Crystal & Space group & Functional & Result \\
\hline
Sc3BO6 & Cmc21 & an optimally tuned hybrid (PBE-based) & offset of the lowest direct gap above the band gap, calculated with the optimally tuned hybrid 0.02 eV; optimally tuned α_SR 29.5 %; quadratic spread of the Wannier function used to tune the functional 1.05 Å² \\
TeO3 & No. 167 & an optimally tuned hybrid (PBE-based, with a spin-orbit correction) & offset of the lowest direct gap above the band gap, calculated with the optimally tuned hybrid 0.01 eV \\
thenardite-type Ag2SO4 & - & an optimally tuned hybrid (PBE-based, with a spin-orbit correction) & offset of the lowest direct gap above the band gap, calculated with the optimally tuned hybrid 0.29 eV \\
cubic SrTiO3 & - & an optimally tuned hybrid (PBE-based, with a spin-orbit correction) & offset of the lowest direct gap above the band gap, calculated with the optimally tuned hybrid 0.34 eV \\
B3 BeSe & - & an optimally tuned hybrid (PBE-based, with a spin-orbit correction) & offset of the lowest direct gap above the band gap, calculated with the optimally tuned hybrid 2.01 eV \\
double perovskite Sr2AlTaO6 & Fm-3m & an optimally tuned hybrid (PBE-based, with a spin-orbit correction) & offset of the lowest direct gap above the band gap, calculated with the optimally tuned hybrid 0.00 eV \\
KScO2 & No. 166 & an optimally tuned hybrid (PBE-based) & offset of the lowest direct gap above the band gap, calculated with the optimally tuned hybrid 0.55 eV; optimally tuned α_SR 26.6 %; quadratic spread of the Wannier function used to tune the functional 1.16 Å² \\
CuZn2AlTe4 & No. 121 & an optimally tuned hybrid (PBE-based, with a spin-orbit correction) & offset of the lowest direct gap above the band gap, calculated with the optimally tuned hybrid 0.00 eV \\